First-principles data

Formula; Space group; System; Theory; Computed Eg [eV]
Cu5GaAl2; I4/mmm, no. 139; (100)-oriented surface, film 4.2 angstroms in thickness; DFT-PBEsol; 0.00